Q: What does MACE-MPA-0 (machine-learned potential) give for a neutral Zn monovacancy (11-fold site) in Ir2AuZn4 in #65 (28-atom cell, chemical potentials of the pure elements)?
A: The ΔEf is 1.86 eV.

Q: What does HSE06 hybrid DFT give for a neutral Se monovacancy (site 4 of 8) in Cd5Zn3Se8 in #156 (48-atom cell, chemical potentials of the pure elements)?
A: The ΔEf is 2.93 eV.

Q: What does HSE06 hybrid DFT give for the neutral Te self-interstitial in Zn5SSe2Te2 in #8 (30-atom cell, chemical potentials of the pure elements) (remark: doubtful: it includes the strain energy of another functional's geometry)?
A: The ΔEf is 2.84 eV.

Task: estimate the DFT (PBEsol) result for a neutral C interstitial defect in HfTaPd6 in #194 (32-atom cell, chemical potentials of the pure elements).
Answer: ΔEf 2.18 eV

Q: What does r2SCAN meta-GGA give for a neutral H interstitial defect in In8P5As2Sb in #38 (32-atom cell, chemical potentials of the pure elements) (remark: doubtful)?
A: The ΔEf is 1.31 eV.

Q: What does DFT (PBEsol) give for a neutral S-on-Ge antisite in Sc6Ge2PS3 in C2/m (36-atom cell, from the pure elements) (remark: doubtful)?
A: The ΔEf is -2.56 eV.

Q: What does DFT (PBEsol) give for a neutral Br monovacancy (site 2 of 2) in NaSr2InBr6 in #146 (30-atom cell, chemical potentials of the pure elements)?
A: The ΔEf is 3.76 eV.

Task: estimate the PET-OMat-S (machine-learned potential) result for a neutral Fe vacancy (site 2 of 2) in MgFe2 in P63/mmc (36-atom cell, Mg-rich).
Answer: ΔEf 1.55 eV

Q: What does r2SCAN meta-GGA give for a neutral N interstitial defect in HfTi3C2 in #194 (48-atom cell, chemical potentials of the pure elements) (remark: doubtful)?
A: The ΔEf is -3.96 eV.

Q: What does r2SCAN meta-GGA give for a neutral vanadium monovacancy in Hf2NbVN4 in #8 (32-atom cell, chemical potentials of the pure elements)?
A: The ΔEf is 0.73 eV.

Task: estimate the HSE06 hybrid DFT result for a neutral In vacancy (next to 12 Cu and 4 In) in Cu8In3Sn in Cm (36-atom cell, from the pure elements) (remark: doubtful: it includes the strain energy of another functional's geometry).
Answer: ΔEf 0.86 eV

Task: estimate the DFT-LDA result for a neutral Ca monovacancy in BaCaAu2Sb2 in #164 (24-atom cell, chemical potentials of the pure elements) (remark: doubtful: it includes the strain energy of another functional's geometry).
Answer: ΔEf 3.65 eV

Task: estimate the rev-vdW-DF2 result for a neutral In monovacancy (site 3 of 6) in In6AlP2As5 in #8 (42-atom cell, chemical potentials of the pure elements) (remark: doubtful: it includes the strain energy of another functional's geometry).
Answer: ΔEf 2.81 eV

Task: estimate the r2SCAN+rVV10 result for a neutral Si monovacancy (site 4 of 4) in Ge3Si7 in #119 (50-atom supercell, Si-rich conditions).
Answer: ΔEf 3.06 eV

Task: estimate the DFT (PBEsol) result for a neutral Ti monovacancy in HfTiAl4 in #216 (48-atom cell, chemical potentials of the pure elements).
Answer: ΔEf 2.78 eV

Q: What does r2SCAN meta-GGA give for a neutral As-on-N antisite in Ca2La4As3N2 in #139 (33-atom cell, chemical potentials of the pure elements)?
A: The ΔEf is 2.66 eV.